Simulation summary

ωB97M-V//ωB97X-D3(BJ) predicts that gaseous Sb(SMe)3 (name: tris(methanethiolato)antimony) has a contribution of sulfur 3p atomic orbitals to the molecular orbital that loses an electron on vertical ionization of 66 %, a contribution of antimony 5p atomic orbitals to the molecular orbital that loses an electron on vertical ionization of 20 %, a contribution of antimony 5s atomic orbitals to the molecular orbital that loses an electron on vertical ionization of 8 % and a root-mean-square radius of the orbital emptied on vertical ionisation of 2.4 Å.